compound; space group; system; method; remark; ε(0)
Mg4TaPN6; Cm; -; PBEsol; -; 9.6
Mg₃ZnSe₂Te₂; C2; -; PBEsol; -; 8.5
pyrite-type GeN₂; -; -; AM05; -; 15.4
Mg₂Cd₂Zn₂Te₅S; C2; -; PBEsol; doubtful; 10.4
K₂NaInI₄; P2/m; under uniaxial strain of +1.5% in the [010] direction, other dimensions fixed; PBEsol; -; 9.3
In₂Al₃PAs₄; I4̄m2; under an applied pressure of 8 GPa; PBEsol; doubtful; 12.2
Mg₄SeTe₃; I4̄2m; biaxial ε∥ = +1.6%, (001) plane; PBEsol; -; 7.9
LiNbF6; C2/m; -; PBEsol; -; 6.4
CuBiS₂; R3̄m; -; PBEsol; -; 29.2
MgBePN₃; Cm; -; PBEsol; -; 10.6
Li3SbSe4; I-42m; -; r2SCAN; -; 7.3
BaCaZnP₂; Cmc2₁; -; PBEsol; doubtful; 18.8